Calculated properties

## θ-Al2O3 (#12), complex of Al-site Mg and Al-site Si, charge -1, spin 1/2, on the Al site with 4 O at a mean 1.77 Å and the Al site with 6 O at a mean 1.93 Å, about C1 symmetry, nucleus: O with 1 Si at 1.71 Å and 2 Al at 1.82 to 1.84 Å, 1.71 Å from the atom with the most spin
HSE06 hybrid DFT results
remark: this charge is never the stable one
principal ¹⁷O hyperfine value (smallest in size): -147 MHz
principal ¹⁷O hyperfine value (middle in size): -148 MHz
principal ¹⁷O hyperfine value (largest in size): -192 MHz
core-polarization part of the isotropic ¹⁷O hyperfine coupling: 9.21 MHz

## baddeleyite-type HfO2, complex of O-site N and Hf-site Ti, charge +2, spin 1/2, on the O site with 3 Hf at a mean 2.08 Å, about C1 symmetry, nucleus: O with 3 Hf at 2.04 to 2.12 Å, 2.8 Å from the atom with the most spin
HSE06 hybrid DFT results
principal ¹⁷O hyperfine value (smallest in size): -2.43 MHz
principal ¹⁷O hyperfine value (middle in size): -2.47 MHz
principal ¹⁷O hyperfine value (largest in size): -11.5 MHz
core-polarization part of the isotropic ¹⁷O hyperfine coupling: 2.25 MHz

## monoclinic ZrO2, complex of Zr-site Nb and an interstitial F atom, charge -1, spin 1/2, about C1 symmetry, nucleus: O with 3 Zr at 2.16 to 2.24 Å and 1 Nb at 2.24 Å, 2.24 Å from the atom with the most spin
HSE06 hybrid DFT results
principal ¹⁷O hyperfine value (smallest in size): -0.20 MHz
principal ¹⁷O hyperfine value (middle in size): 0.92 MHz
principal ¹⁷O hyperfine value (largest in size): -9.01 MHz
core-polarization part of the isotropic ¹⁷O hyperfine coupling: 1.29 MHz